- Zr₂N₂Se in P6₃/mmc, (0001) surface, terminated by half a plane of Se over Zr, from the bulk band edges: HSE06 E_vac − E_CBM 5.42 eV